According to TASK on r²SCAN geometries, GaAlAs2 in the P-4m2 structure with 1.56% substitution of As by Si (3.4×10²⁰ cm⁻³) (ordered alloy, neutral dopants in a periodic supercell, undoped r2SCAN lattice parameters, without SOC) (remark: the same calculation in HSE06 missed its lab check) has a theoretical doping-induced band gap change between the host-like band edges of -0.063 eV. According to TASK on r²SCAN geometries, Sn-doped rutile GeO2 (P42/mnm) with 4.17% of the Ge sites substituted (1.5×10²¹ cm⁻³) (periodically repeated neutral dopants, lattice constants fixed at the undoped r2SCAN values, no SOC) (remark: the same calculation in HSE06 missed its lab check) has a theoretical doping-induced band gap change between the host-like band edges of 0.097 eV. At the TASK on r²SCAN geometries level, Si3Ge in the P-4m2 structure with 1.04% substitution of Si by Tl (3.8×10²⁰ cm⁻³) (ordered alloy, charge-neutral dopants repeated periodically, Si_2Ge_2-coordinated site, cell at the pristine-host r2SCAN lattice, site symmetry mm2 (C2v), spin-orbit omitted) (remark: the same calculation in HSE06 missed its lab check; another form is close in energy, and other methods may prefer it) shows a theoretical doping-induced band gap change between the host-like band edges of -0.145 eV.